Simulation summary

Within r2SCAN+rVV10, the SiTe<sub>2</sub> (1 0 0) surface (space group I-42d) is found to have an E<sub>surf</sub> of 0.57 J m⁻².

Within DFT-r2SCAN, the Li<sub>12</sub>Mo<sub>6</sub>O<sub>23</sub>Se (0 1 0) surface (space group P1) (remark: perhaps lowered by a distortion) is found to have an E<sub>surf</sub> of 0.43 J m⁻².